First-principles data

With r2SCAN meta-GGA, we obtain for Zn4InAlAs2Se4 (C2, No. 5) a computed electronic band gap of 1.54 eV.
Calculations on PbGe53 (F-43m, No. 216) with r2SCANh yield a ΔH_f of 0.01 eV/atom.
With r2SCAN meta-GGA, we obtain for SrCaCu2Al (Imm2, No. 44) a total magnetic moment per atom of 0.00 μ_B/atom.
Calculations on Ti17O32 (Imm2, No. 44) with r2SCAN meta-GGA yield a ΔH_f of -3.28 eV/atom.
Calculations on HfWC2(10-14) (R-3m, No. 166) with r2SCAN meta-GGA yield a surface energy σ of 1.55 J/m².
With r2SCAN meta-GGA, we obtain for InAl2P3(3 1 0) (Cmc2_1, No. 36) a surface energy σ of 0.82 J/m².
Calculations on LiAu3Hf2O6 (C2/m, No. 12) with r2SCAN meta-GGA yield a cell volume per atom of 13.9 Å³ per atom.
Calculations on Ni8Cu3Ga4Sn2Ge2 (Pm, No. 6) with r2SCAN meta-GGA yield a D_calc of 8.40 g/cm^3, a decomposition energy (negative if stable) of 30 meV/atom and an E_coh of 4.17 eV/atom.
Calculations on Li6MgZnP (P3m1) with r2SCAN meta-GGA yield a ΔH_f of -0.34 eV/atom.
Calculations on BaSr2CuSbTe2 (P6_3/mmc, No. 194) with r2SCAN+rVV10 yield a modulus of rigidity (G) of 27 GPa and a Young's modulus E of 67 GPa.
Calculations on TlTaNb12O33 (Pmmm, No. 47) with r2SCAN meta-GGA yield a cell volume per atom of 15.3 Å³ per atom.
Calculations on Nb2Co2Ga (P4/mbm) with a learned potential, on a structure that the potential relaxed and DFT didn't yield a mean atomic volume of the structure optimised with a machine-learned potential and not with DFT of 14.24 Å³ per atom, an energy of formation ΔE_f from a machine-learned interatomic potential at the geometry optimized with that potential rather than DFT of -0.208 eV/atom and a MLIP energy above competing phases (MLIP-relaxed structure, no DFT relaxation) of 90 meV/atom.
With the study of a defect (r2SCAN+rVV10, against HSE06's band edges), we obtain for interstitial H in Be2Si2BAs5 (I-42d) an E_f(defect) at E_F = (E_V + E_C)/2 for the most favorable chemical potentials of 1.66 eV.
With r2SCAN meta-GGA, we obtain for the (100) surface of Cs3InO3 (P21/c) (remark: on (100), next to Cs and O) an E_a(H2* dissociation, r2SCAN) of 0.01 eV, an E_FS(H2 dissociation, adjacent fragments, r²SCAN) of -0.44 eV and a DFT-r2SCAN transition-state energy for bond cleavage in H2 of -0.15 eV.
With r2SCAN meta-GGA, we obtain for LuYSc2O6 (R-3, No. 148) a total magnetic moment per atom of 0.00 μ_B/atom.
With HSE06 hybrid DFT, we obtain for NaNbN2 (C2/c) a computed minimum direct band gap of 2.68 eV and a computed E_g (with SOC) of 2.24 eV.
With r2SCAN+rVV10, we obtain for Ca(O2)2 (I4_1/amd, No. 141) (remark: the magnetic order is undecided) a largest atomic magnetic moment of 0.36 μ_B, a spontaneous magnetization of 0.37 T, a Fermi-level spin polarization magnitude of 100 % and an energy change from FM to the most stable non-FM ordering of 0.0 meV per magnetic atom.
With r2SCAN meta-GGA, we obtain for the (010) surface of LiCa7Mg16F48 (P1) (remark: may be polar) a surface energy σ of 0.70 J/m².
Calculations on the neutral indium vacancy in Y2Ag2In (P4/mbm, No. 127) with r2SCAN meta-GGA yield a net moment change per monovacancy (ΔM_vac) of 0.00 μ_B.
With r2SCAN meta-GGA, we obtain for Li2Si4O9 (P-1, No. 2) a modulus of rigidity (G) of 38 GPa and a Young's modulus E of 93 GPa.
Calculations on Sc2InO (Cmcm, No. 63) with r2SCAN meta-GGA yield a modulus of rigidity (G) of 46 GPa and a Young's modulus E of 120 GPa.
Calculations on Mg15BeO16(1 0 3) (P4_2/nmc, No. 137) with r2SCAN meta-GGA (remark: perhaps lowered by a distortion) yield a surface energy σ of 0.74 J/m².
Calculations on CrNb4V2SiO20 (P2, No. 3) with r2SCAN+rVV10 yield a ΔH_f of -2.66 eV/atom.
With HSE06 hybrid DFT, we obtain for Mg2HfO4 (P4122) a computed minimum direct band gap of 6.62 eV.